At the LDA on r2SCAN+rVV10 geometries level, a free-standing (101) film of 6 cation layers cut from tetragonal (P42/nmc) HfO2 (indexed on a 3.6 × 3.6 × 5.2 Å cell, bare, doped with 1 La for Hf and 1 interstitial H per 45 Å² cell, dopants in the outermost cation layer) (remark: not checked against measurements; the doped film is only metastable) shows a doping reaction energy (reactants: H₂O and hexagonal La₂O₃, by-product: monoclinic HfO₂) of -2.657 eV per La and a change in vacuum-level offset upon doping (face nearer the dopants minus far face) of -1.30 eV.

According to r2SCAN+rVV10, a free-standing (101) film of 6 cation layers cut from tetragonal (P42/nmc) Hf0.5Zr0.5O2 (indexed on a 3.6 × 3.6 × 5.2 Å cell, Hf and Zr in alternate planes, bare, doped with 2 La for Hf and 1 O vacancy per 45 Å² cell, dopants in the outermost cation layer) (remark: not checked against measurements; the doped film is only metastable) has a solution energy (hexagonal La₂O₃ consumed, monoclinic HfO₂ formed) of -1.101 eV per La and a change in vacuum-level offset upon doping (face nearer the dopants minus far face) of -0.44 eV.

According to PBEsol on r2SCAN+rVV10 geometries, an unsupported 6-cation-layer ZrO₂ (101) slab cleaved from the tetragonal P42/nmc phase (indexed on a 3.6 × 3.6 × 5.2 Å cell, bare, doped with 1 La for Zr and 1 interstitial H per 45 Å² cell, dopants in the middle layers) (remark: not checked against measurements) has a doping reaction energy (reactants: H₂O and hexagonal La₂O₃, by-product: monoclinic ZrO₂) of 0.186 eV per La and a doping-induced change in vacuum-level offset (absolute value) of 0.31 eV.